Simulation summary

Task: estimate the LAK on r²SCAN geometries result for an In atom (bonded to 4 O and 1 H; to 5 O without the defect; 1.83 Å from the defect) at interstitial H (charge -1; as H on metal; nearest metals Zn at 1.6 Å, In at 1.8 Å, In at 3.4 Å, In at 3.4 Å and Zn at 3.4 Å) in a-InGaZnO4 obtained at a quenching rate of 3 K ps⁻¹ (remark: such values missed their lab check, which had only other elements; a learned potential made the glass; usually not the lowest form at this charge; includes a lasting rearrangement of the glass).
Answer: ¹¹⁵In nuclear quadrupole coupling constant (C_Q) 357 MHz